Calculations on SrMgF4 (space group I41/a) with SevenNet-l3i5 (machine-learned potential) yield a lowest optical phonon at the zone centre (negative if imaginary) of 80.38 cm⁻¹.
With PET-OMat-S (machine-learned potential), we obtain for Ru2Rh2Cu2AlGa (space group P4mm) a lowest optical phonon at the zone centre (negative if imaginary) of 87.78 cm⁻¹.
With MACE-MPA-0 (machine-learned potential), we obtain for Ti2Co7 (space group C2/m) a lowest optical phonon at the zone centre (negative if imaginary) of 89.34 cm⁻¹.
With SevenNet-0 (machine-learned potential), we obtain for Cr4FeAl2O (space group P-3m1) (remark: doubtful: it relaxed to a cell whose proportions differ from the given one's by over 8%) a lowest optical phonon at the zone centre (negative if imaginary) of -54.29 cm⁻¹.